{"compound": "CuZnF4", "space_group": "C2/c", "method": "r2SCAN", "vibrational contribution to the free energy at 50 K [meV/atom]": 49, "vibrational contribution to the free energy at 100 K [meV/atom]": 47, "vibrational contribution to the free energy at 200 K [meV/atom]": 34, "vibrational contribution to the free energy at 298 K [meV/atom]": 12, "vibrational contribution to the free energy at 600 K [meV/atom]": -93, "vibrational contribution to the free energy at 1000 K [meV/atom]": -291}
{"compound": "Mg3SiO4F2", "space_group": "#62", "method": "r2SCAN", "vibrational contribution to the free energy at 50 K [meV/atom]": 79, "vibrational contribution to the free energy at 100 K [meV/atom]": 79, "vibrational contribution to the free energy at 200 K [meV/atom]": 73, "vibrational contribution to the free energy at 298 K [meV/atom]": 61, "vibrational contribution to the free energy at 600 K [meV/atom]": -10, "vibrational contribution to the free energy at 1000 K [meV/atom]": -158}